{"formula": "the gas-phase reaction ZrCl3(NHEt) → ZrCl3(NH2) + C2H4", "xc": "PBE0-D3(BJ)", "remark": "not checked against measurements", "activation enthalpy at 298 K (one step) [kJ/mol]": 302.0, "activation entropy at 298 K and 1 bar (one step) [J/(mol K)]": 3}